{"formula": "Nb2Ru5Ir", "sg": "Amm2", "xc": "PBEsol", "Debye temperature from elastic constants [K]": 434.1}